Computed values

GGA-PBEsol gives LiBSe2 in I-42d (-0.5% uniaxial strain along [001]) a hole mass (harmonic mean over directions) of 0.363 m_e, a median energy of the optical transitions of 5.761 eV, an energy relative to the unstrained cell of 0.066 meV/atom and a uniaxial stress, positive in tension of -0.152 GPa. optPBE-vdW predicts that InAl4AsSb4 in Imm2 (on the lattice of GaAl4AsSb4) has a hole mass (harmonic mean over directions) of 0.181 m_e. GGA-PBEsol predicts that Cs<sub>2</sub>MgI<sub>4</sub> in P2<sub>1</sub>/m (remark: doubtful) has a hole mass (harmonic mean over directions) of 0.807 m_e. GGA-PBEsol predicts that LiAgC<sub>2</sub> in P-6m2 (under biaxial strain of +3% in the (0001) plane) has a hole mass (harmonic mean over directions) of 1.375 m_e, an energy relative to the unstrained cell of 2.811 meV/atom and a mean in-plane stress, positive in tension of 1.449 GPa.